DFT results

an O vacancy with added 2 H near the interface of amorphous Al2O3 on bixbyite In2O3(001), 7.3 Å into the bixbyite In2O3 from interface 1 by HISS (remark: one site in one model; the passivant doesn't stay bonded at the defect; an unsure charge correction; the same calculation in HSE06 missed its lab check) -> transition level above valence band of bixbyite In2O3 (+4/+2) 2.88 eV